First-principles data

With scalar-relativistic MP2, we obtain for a single gas-phase pair of neutral Xe and Os atoms (lowest-lying state found, central collision (b = 0), energy in the centre-of-mass frame) (remark: not checked against measurements; lacks spin-orbit coupling, which matters here) an apsis of the collision at 1 eV of 2.450 Å, an apsis of the collision at 10 eV of 1.832 Å, an apsis of the collision at 30 eV of 1.571 Å and an apsis of the collision at 100 eV of 1.283 Å.

With r²SCAN, we obtain for interstitial Re in CoSi2 (Fm-3m) an Ω_rel (supercell size: 192 sites) of 11.9 Å³, a shortest defect–Si distance of 2.46 Å and a Q_Bader(Re), defect atom of -0.70 e.

Calculations on selenium on the arsenic site in zinc-blende GaAs (charge state +1, free-carrier scattering neglected, defect concentration 1 × 10²⁰ cm⁻³) with HSE06 (partly with r2SCAN force constants) + T-matrix and Boltzmann transport (remark: the same calculation in r2SCAN missed its lab check on dopants that give free carriers; the defect's scattering is probably a little low) yield an average rate of phonon scattering by defects at 0.5 THz of 0.0023 ns⁻¹, an average rate of phonon scattering by defects at 1 THz of 0.051 ns⁻¹, an average rate of phonon scattering by defects at 1.5 THz of 0.57 ns⁻¹, an average rate of phonon scattering by defects at 2 THz of 4.5 ns⁻¹, an average rate of phonon scattering by defects at 3 THz of 6.5 ns⁻¹ and an average rate of phonon scattering by defects at 4 THz of 4.8 ns⁻¹.

With r2SCAN with HSE06 band edges, we obtain for interstitial H in ceria (CeO2) (Fm-3m) (in the growth that favours it most, with chemical potentials relative to the elements of -0.71 eV for H) (remark: not checked against measurements) a formation energy (charge +1, Fermi level at VBM) of -1.25 eV, a formation energy (charge -1, Fermi level at VBM) of 5.18 eV and an energy of defect formation with the Fermi level at the gap centre of 0.56 eV.

Calculations on CH3C(a) → CH3(a) + C(a) on RuSi(110) (CsCl prototype, Ru/Si termination) with r2SCAN+rVV10//rev-vdW-DF2 (remark: not checked against measurements) yield a Δ_rE for separately adsorbed species of 0.83 eV.

Calculations on wurtzite AlN with Gd on 33.3% of the cation sites ((0001) film at +1% biaxial strain, one quasi-random Al32Gd16N48 cell, lowest unconstrained path found for polarization reversal in 48 formula units) with r2SCAN+rVV10 (remark: 4f levels left out) yield a transition-state volume per cation of 26.35 Å³, a saddle-point c/a ratio of 1.571 and a calculated bandgap energy (at the transition state) of 2.7 eV.

Calculations on adsorbed H atom on CO-precovered Rh(111), CO precoverage 6.0 × 10¹⁴ cm⁻² (in-plane cell area 1.01 nm²) with rev-vdW-DF2 (remark: this method missed its lab check on clean surfaces) yield a H2(g)-referenced formation energy of -0.50 eV and a coverage-induced change in adsorption energy from the clean surface (positive if weaker) of 0.01 eV.

Calculations on a threefold-coordinated Si atom (C_3≡Si•) near the interface of SiO2 on polar 4H-SiC faces (0.8 Å into the 4H-SiC from interface 1, the Si face, (0001), of 4H-SiC against SiO2, total charge -1, reaction: Si-H + H in a bond of the channel → bare Si + H2) with HSE (remark: one path at one site in one model; the bonds that change differ from those named; an end point may not be fully relaxed; more than one step, with one saddle converged; the reactants have a lower arrangement; this method missed its lab check) yield an energy barrier from the initial state to the transition state of 0.31 eV.